PBEsol predicts that InGaMgO₄ in R3m (under biaxial strain of -1.6% in the (0001) plane) has an electron effective mass of 0.25 m_e.
r²SCAN+D3(BJ) predicts that MgSc₂S₄ (magnesium scandium sulfide) in R3̄m (+5.4% shear, axes [112̄0] and [11̄00]) has an electron effective mass of 1.46 m_e.
WC predicts that Li2SrSe2 in P-3m1 has an electron effective mass of 0.61 m_e.
r²SCAN gives Cl (chlorine) in C2/m an electron effective mass of 0.81 m_e.
HSE06+D3 predicts that MgGeO₃ (magnesium metagermanate) in P2₁/m (-1.5% uniaxial deformation along [010]) has an electron effective mass of 0.39 m_e.
r²SCAN+D3(BJ) predicts that C6H12N2S4 in P-1 (at 4 GPa) has an electron effective mass of 0.41 m_e.
PBEsol gives InCdGaF₆ in P312 an electron effective mass of 0.49 m_e.
AK13 gives RbK₄CuSb₂ in R3̄m an electron effective mass of 1.20 m_e.
r²SCAN gives ScGaAl₂N₄ in Cm an electron effective mass of 0.30 m_e.
PBEsol predicts that chalcopyrite silver aluminum sulfide (+1.5% shear, axes [110] and [001]) has an electron effective mass of 0.21 m_e.
r²SCAN predicts that PbMgS2 in Pmmn has an electron effective mass of 0.46 m_e.
PBEsol gives Mg2BeCd2HgSe6 in Pm an electron effective mass of 0.12 m_e.